{"formula": "CaSn2Se3", "sg": "Immm", "case": "+2.25% shear strain between [001] and [010]", "xc": "r²SCAN", "remark": "doubtful", "long-wavelength refractive index n∞ averaged over polarisation directions": 3.974}
{"formula": "Mg₅STe₄", "sg": "I4̄m2, tetragonal", "xc": "GGA-PBEsol", "long-wavelength refractive index n∞ averaged over polarisation directions": 2.337, "birefringence (ne − no)": 0.014}
{"formula": "wurtzite boron phosphide", "xc": "GGA-PBEsol", "remark": "doubtful", "long-wavelength refractive index n∞ averaged over polarisation directions": 3.043, "experimental value": "BP (F-43m): refractive index = 3.25 (at 589 nm)"}
{"formula": "AsB₃O₆", "sg": "C2, monoclinic", "xc": "GGA-PBEsol", "long-wavelength refractive index n∞ averaged over polarisation directions": 1.796}